{"formula": "Pd5Sn2", "sg": "C2/c", "case": "In substituting for Sn, 1 in 8", "xc": "r2SCAN", "density of states within about 0.4 eV of the Fermi level [states/eV per atom]": 0.359}
{"formula": "In3Al2P5 (0 1 0) surface", "sg": "C2/m", "case": "7.5 Å film", "xc": "r2SCAN", "surface energy [J/m2]": 0.67}
{"formula": "Pb3Sn3S2Se4", "sg": "P-3m1", "case": "antimony substitutional on tin (site 1 of 2), 1 in 12", "xc": "HSE06", "calculated widest gap near the Fermi level [eV]": 0.331, "calculated gap between filled and empty levels [eV]": 0.000}
{"formula": "In3Ga5As7Sb", "sg": "Pm", "xc": "r2SCAN", "lattice constant a [Å]": 7.222, "lattice constant b [Å]": 4.161, "lattice constant c [Å]": 13.87, "density [g/cm³]": 5.416, "mean distance to the nearest neighbour [Å]": 2.511, "β of the conventional cell [°]": 99.95}
{"formula": "Ti3TaAl2N2", "sg": "P3m1", "case": "carbon substitutional on nitrogen (next to 3 Ta and 3 Ti), 1 in 8", "xc": "r2SCAN", "density of states within about 0.4 eV of the Fermi level [states/eV per atom]": 0.391}
{"formula": "CaSnP2O8", "sg": "C2/m", "xc": "AK13", "calculated widest gap near the Fermi level [eV]": 4.774, "calculated gap between filled and empty levels [eV]": 4.774}
{"formula": "MgLa2Ni3Sb4", "sg": "P-4m2", "case": "neutral antimony vacancy (site 1 of 3), 30-atom cell", "xc": "HSE06", "density of states within about 0.4 eV of the Fermi level [states/eV per atom]": 0.282}
{"formula": "CsRbHCl (11-20) surface", "sg": "R3m", "case": "4.5 Å film", "xc": "HSE12s", "ionization energy [eV]": 4.37}
{"formula": "MnRu5Ga4", "sg": "P4/mmm", "xc": "r2SCAN", "energy of formation [eV/atom]": -0.31}
{"formula": "BiRu2AlO6", "sg": "R3", "case": "Ge substituting for Al, 1 in 4", "xc": "r2SCAN", "substitution energy [eV]": 3.85}
{"formula": "Fe5Co3B4", "sg": "Cm", "case": "zinc substitutional on iron (site 4 of 5), 1 in 15", "xc": "MACE-MPA-0 (machine-learned potential)", "substitution energy [eV]": 0.99}
{"formula": "Li2TaO3", "sg": "C2/m", "xc": "r2SCAN", "mean electron mass [m_e]": 1.65}
{"formula": "LiCaGaF6", "sg": "P312", "case": "neutral fluorine self-interstitial, 27-atom cell", "xc": "vdW-DF-cx", "net spin moment of the cell [μB]": 1, "largest spin moment on one atom [μB]": 0.559}
{"formula": "Hf3WC4", "sg": "C2/m", "xc": "HSE06", "density of states within about 0.4 eV of the Fermi level [states/eV per atom]": 0.158}
{"formula": "AgZnGa", "sg": "P3m1", "case": "(11-20) surface, 8.8 Å film", "xc": "PET-OMat-S (machine-learned potential)", "surface energy [J/m2]": 0.61}
{"formula": "CaAu2Si2 (1 0 0) surface", "sg": "I4/mmm", "case": "12.9 Å film", "xc": "vdW-DF3-opt2", "density of states within about 0.2 eV of the Fermi level [states/eV per atom]": 0.397}